Computed values

Ta3Y on amorphous HfO2 by DFT-r2SCAN (remark: a learned potential made the glass) → work function of the metal surface exposed by separating the interface 2.94 eV, unrelaxed W_sep 3.25 J m⁻²
amorphous ZrO₂/Ni₃Ca interface by DFT-r2SCAN (remark: a learned potential made the glass) → work function of the metal surface exposed by separating the interface 2.83 eV, unrelaxed W_sep 2.66 J m⁻²
amorphous HfO₂/Fe₃Sn interface by DFT-r2SCAN (remark: a learned potential made the glass) → work function of the metal surface exposed by separating the interface 4.46 eV, unrelaxed W_sep 0.474 J m⁻²